First-principles data

## TaPt2 (space group I4/mmm)
rMS-RPBEl results
electronic density of states near the Fermi level (within about 0.2 eV): 0.398 states/eV per atom
average vF: 5.205 10⁵ m/s

## (001) cubic WPt12 surface (space group Im-3), 7.4 Å film
r²SCAN results
work function Φ: 5.59 eV

## (110) cubic ScIrBi surface (space group F-43m), 4.5 Å film
r²SCAN results
work function Φ: 3.92 eV

## Pb3Sn2S2Se3 (space group R3m), (11-20) surface, 6.3 Å film
r²SCAN results
remark: doubtful: the cells may differ in a second way, such as a distortion that only some of them made, so their differences needn't come from the stated change
EA: 3.84 eV

## (100) tetragonal TiV3 surface (space group P4/nmm), 4.5 Å film
HSE06 results
work function Φ: 3.55 eV

## rhombohedral Ti3VO6 (space group R3)
HSE06 results
remark: doubtful
max. atomic spin moment ms: 2.405 Bohr magnetons

## tetragonal TaRuPd2 (space group P4/mmm)
HSE03 results
electronic density of states near the Fermi level (within about 0.4 eV): 0.511 states/eV per atom

## tetragonal Ti2RuB2 (space group P4/mbm)
PBEsol results
electronic density of states near the Fermi level (within about 0.4 eV): 0.258 states/eV per atom

## (010) monoclinic Al4PAsSb2 surface (space group Cm), 4.1 Å film
HSE06 results
surface energy σ: 0.56 J m⁻²

## rhombohedral silver indium diselenide (AgInSe2) (space group R-3m), Pb on the Ag site, 25% Pb
r²SCAN results
unit cell dimension a: 4.013 Å
c: 20.27 Å
average nearest-neighbor distance at the 6-coordinate dopant site: 2.973 Å
relative change in mean atomic volume: 4.455 %

## Ca2MgAu (space group P4/mmm), neutral Mg vacancy, 32-atom cell, from the pure elements
HSE06 results
remark: doubtful: it includes the strain energy of another functional's geometry
E_f: 0.56 eV

## MoTlOI4 (space group C2), sheet, 1 layer
r²SCAN results
remark: not the ground state
net spin moment: 0.14 Bohr magnetons per atom

## (010) monoclinic ordered PbSe0.5Te0.5 surface (space group C2/m), 17.8 Å film
r2SCAN+rVV10 results
remark: doubtful: it includes the strain energy of another functional's geometry
surface energy σ: 0.45 J m⁻²

## FeIr2Pt (space group I-4m2), Co substituting for Fe, 1 in 8
PET-OMat-S (machine-learned potential) results
substitutional energy: 0.28 eV

## (100) monoclinic PdAu2Zn6 surface (space group C2/m), 8.3 Å film
BLYP results
remark: doubtful: it includes the strain energy of another functional's geometry
surface energy σ: 0.41 J m⁻²

## trigonal In2GaP2As (space group P-3m1), Se on the As site, 1 in 4
r²SCAN results
substitutional energy: -1.19 eV

## Co3CdN (space group Pm-3m), O substituting for N, 12.5% O
PBEsol results
electronic density of states near the Fermi level (within about 0.4 eV): 1.034 states/eV per atom
DOS spin polarization near EF: -44.52 %
net μ_spin per cell: 24.57 Bohr magnetons
max. atomic spin moment ms: 1.076 Bohr magnetons

## trigonal Ni3Au3InSn5 (space group P3m1), neutral Au vacancy (site 2 of 3), 36-atom cell, from the pure elements
MACE-MPA-0 (machine-learned potential) results
E_f: 1.19 eV

## Cu2SiS3, (010) thin film, about 11 Å thick (on the ordered crystal's own axes), with Se for the outermost S
HSE06 results
calculated minimum direct band gap: 1.178 eV

## monoclinic HgGa4P4Se (space group Cm), Sn on the P site (site 1 of 4), 1 in 12
r2SCAN+D3(BJ)-ATM+SOC results
substitutional energy: 1.86 eV

## hexagonal CoNi5 (space group P-6m2)
r²SCAN results
remark: without LO-TO splitting
highest optical phonon frequency at Γ: 304 cm-1

## monoclinic ordered Hf0.2Ti0.8C (space group C2/m), neutral Ti vacancy (site 2 of 2), 30-atom cell
PBEsol results
electronic density of states near the Fermi level (within about 0.4 eV): 0.276 states/eV per atom

## trigonal In5Ga2AlN8 (space group P3m1), neutral Ga vacancy (site 2 of 2), 48-atom cell
r²SCAN results
net μ_spin per cell: 3 Bohr magnetons
max. atomic spin moment ms: 0.620 Bohr magnetons

## orthorhombic Sr5Pb3F (space group Fmmm), In on the Pb site (9-fold site), 1 in 12
r2SCAN+SOC results
electronic density of states near the Fermi level (within about 0.4 eV): 0.500 states/eV per atom